Computed values

| formula | space group | system | method | remark | isotropic hyperfine parameter a for zirconium-91 [MHz] |
|---|---|---|---|---|---|
| m-zirconia | - | Ge substituting for Zr (Ge_Zr), charge +1, spin 1/2, about C1 symmetry, nucleus: Zr with 7 O at 2.02 to 2.29 Å, 2.14 Å from the atom with the most spin | DD-PBE0 on HSE06 geometries | the isotropic part is numerically unsure by about 3 MHz; the isotropic part lacks core polarization | 11.9 |
| monoclinic HZO | Pc | La substituting for Zr (La_Zr), polar orthorhombic phase, Hf and Zr in alternate (001) planes, charge +2, spin 3/2, about C1 symmetry, nucleus: Zr with 7 O at 2.01 to 2.26 Å, 2.2 Å from the atom with the most spin | hybrid DFT (HSE06) | a lower, rearranged state exists; the ground state is unsure; the defect's images may have set the spin's place; the isotropic part is numerically unsure by about 3 MHz; the isotropic part lacks core polarization | 6.35 |
| c-silicon | - | interstitial Zr (Zr_i), charge 0, spin 1, about C3v symmetry, nucleus: Zr with 10 Si at 2.48 to 2.83 Å, part of the defect and with the most spin | PBEsol on HSE06 geometries | hardly checked against measurements for such a metal; the ground state is unsure; not fully relaxed; much of the isotropic part may be the PAW potential's error; the isotropic part is numerically unsure by about 3 MHz; the orbital term is left out, and may be large; the isotropic part lacks core polarization | 13.6 |
| alpha-quartz silica | P3_221 | Zr-vacancy pair (Zr_Si–V_O), charge +1, spin 1/2, about C1 symmetry, nucleus: Zr with 3 O at 1.89 Å, part of the defect, 3.03 Å from the atom with the most spin | r²SCAN on HSE06 geometries | this charge is never the stable one; the isotropic part is numerically unsure by about 3 MHz; the isotropic part lacks core polarization; in a test radical the isotropic part was over 25% off the all-electron value | -246 |
| zircon (ZrSiO4) | - | O vacancy (V_O), charge -1, spin 1/2, about Cs symmetry, nucleus: Zr with 7 O at 2.11 to 2.29 Å, 3.56 Å from the atom with the most spin | DD-PBE0 on HSE06 geometries | hardly checked against measurements for such a metal; much of the isotropic part may be the PAW potential's error; the isotropic part is numerically unsure by about 3 MHz; the orbital term is left out, and may be large; the isotropic part lacks core polarization | 5.12 |